Computed values

formula; method; shortest distance across [Å]; interface dipole [eV]
Cmmm Nb5B6(010) on P63/mmc InGaO3(10-10); r2SCAN+rVV10; 2.25; -0.0914